First-principles data

r²SCAN gives Pd substituting for Al in chalcopyrite CuAlS2 in I-42d (1 in 8) (remark: doubtful) a net spin moment of the cell of 2.968 μB and a largest spin moment on one atom of 0.837 μB.
HSE06 gives indium gallium nitride (In5GaN6) in R3, rhombohedral a computed widest gap near the Fermi level of 0.991 eV and a computed gap between filled and empty levels of 0.991 eV.
PBEsol predicts that a neutral La vacancy (V_La) (next to 6 S) in La3SeS2 in P-3m1, trigonal (vs. pure elements, 24 atoms/cell) (remark: doubtful) has a formation energy of 2.80 eV.
vdW-DF3-opt1 gives lanthanum platinum silicide (La2PtSi) in P2_1/m, monoclinic a volume of 25.1 Å³/atom.
LDA gives substitutional Ga on the Sn site (Ga_Sn) in Ca-Zn-Sn compound CaZnSn in F-43m, cubic (sublattice concentration 1/8) a density of states within about 0.4 eV of the Fermi level of 0.188 states/eV per atom.
r2SCAN+D3(BJ)-ATM+SOC gives the (10-10) surface of WRh5 in P-62m (16.3 Å film) a density of states within about 0.2 eV of the Fermi level of 1.178 states/eV per atom.
PET-MAD-S 1.6 (machine-learned potential) predicts that a (111)-oriented surface of Ti-Ga compound Ti3Ga in Pm-3m, cubic (6.9 Å thick) has a surface energy of 2.06 J/m2.
PBEsol predicts that substitutional Hf on the Sc site (Hf_Sc) (14-fold site) in Sc3GeN in Cmcm, orthorhombic (sublattice concentration 1/18) has a substitution energy of 0.01 eV.
r2SCAN+rVV10 predicts that substitutional Pb on the As site (Pb_As) in lanthanum platinum arsenide (LaPtAs) in P6_3/mmc, hexagonal (sublattice concentration 1/12) has a substitution energy of 1.96 eV.
HSE06 gives a neutral Rh-on-Nb antisite defect (Rh_Nb) (site 1 of 7) in Nb-Rh compound Nb13Rh3 in Amm2, orthorhombic (periodic cell with 32 atoms) a density of states within about 0.4 eV of the Fermi level of 0.643 states/eV per atom.
vdW-DF2 gives a film, in (11-20) orientation, of Ni-Cu-Al compound NiCuAl3 (thickness: approx. 8 Å) a density of states within about 0.2 eV of the Fermi level of 0.484 states/eV per atom.
r²SCAN gives an epsilon-indium sulfide(11-20) slab (6.6 Å thick) an electron affinity of 5.17 eV.